Task: estimate the transition-state theory on optB88-vdW//r2SCAN+rVV10 (no better than guessing on published processes) result for the initial uptake of bis(cyclopentadienyl)nickel with no inhibitor on pristine TiN(100) against an amorphous SiO₂ surface carrying 4.1 OH groups per nm² (precursor at 10 Pa) (remark: r2SCAN+rVV10 missed its lab check on sticking probabilities; first steps on ideal surfaces, not a film's selectivity; one patch of a glass that a learned potential made; the slab has a lower form; this approach missed its lab check on selectivity; uptake on TiN(100) may be too high).
Answer: log10 of the uptake rate on TiN(100) over that on SiO₂ at 150 °C 3.7, log10 of the uptake rate on TiN(100) over that on SiO₂ at 250 °C 3.7 and log10 of the uptake rate on TiN(100) over that on SiO₂ at 350 °C 3.7